{"formula": "triclinic C16H30Si2", "sg": "P-1, triclinic", "xc": "r²SCAN+D3(BJ)", "directional harmonic mean hole mass ⟨1/mh*⟩⁻¹ [m_e]": 3.055}
{"formula": "orthorhombic Si2CN4", "sg": "Aea2, orthorhombic", "case": "[010] axis strained uniaxially by -1%", "xc": "DFT (r2SCAN)", "directional harmonic mean hole mass ⟨1/mh*⟩⁻¹ [m_e]": 1.885, "E_strain [meV/atom]": 1.588, "uniaxial stress (tension positive) [GPa]": -3.677}
{"formula": "K3Ba6SbP2O3", "sg": "C2/m", "xc": "DFT (LDA)", "directional harmonic mean hole mass ⟨1/mh*⟩⁻¹ [m_e]": 0.222}
{"formula": "monoclinic C7H6P2", "sg": "P21, monoclinic", "xc": "rVV10", "remark": "doubtful", "directional harmonic mean hole mass ⟨1/mh*⟩⁻¹ [m_e]": 3.238}
{"formula": "wurtzite AlAs", "sg": "P63mc", "case": "+2% uniaxial strain along [0001]", "xc": "DFT-PBEsol", "directional harmonic mean hole mass ⟨1/mh*⟩⁻¹ [m_e]": 0.268, "E_strain [meV/atom]": 3.673, "uniaxial stress (tension positive) [GPa]": 2.605}
{"formula": "orthorhombic LuLaMgO4", "sg": "Aem2, orthorhombic", "case": "P = 4 GPa", "xc": "DFT-PBEsol", "remark": "doubtful", "directional harmonic mean hole mass ⟨1/mh*⟩⁻¹ [m_e]": 1.788}
{"formula": "Mg3Cd4Se7", "sg": "R3m", "case": "on the lattice of Mg3Zn4Se7", "xc": "DFT-PBEsol", "directional harmonic mean hole mass ⟨1/mh*⟩⁻¹ [m_e]": 0.326}
{"formula": "Mg2GeO4", "sg": "I4/mmm", "xc": "DFT-PBEsol", "directional harmonic mean hole mass ⟨1/mh*⟩⁻¹ [m_e]": 1.245, "median optical transition energy [eV]": 10.15}